First-principles data

## α-Al2O3 (R-3c), Na on Al's site, charge -1, spin 1/2, about C1 symmetry, nucleus: Al with 6 O at 1.78 to 2.03 Å, 1.96 Å from the atom with the most spin
DD-PBE0 on HSE06 geometries results
remark: the isotropic part lacks core polarization
²⁷Al isotropic hyperfine coupling constant: -15.8 MHz
axial part b of the aluminum-27 hyperfine interaction (A∥ = A_iso + 2b): 0.92 MHz

## AlN, B_Al-Hᵢ associate, charge 0, spin 1/2, about Cs symmetry, nucleus: Al with 4 N at 1.89 to 1.96 Å, 3.28 Å from the atom with the most spin
HSE06 results
remark: this charge is never the stable one; the isotropic part lacks core polarization
²⁷Al isotropic hyperfine coupling constant: 69.3 MHz
axial part b of the aluminum-27 hyperfine interaction (A∥ = A_iso + 2b): 3.29 MHz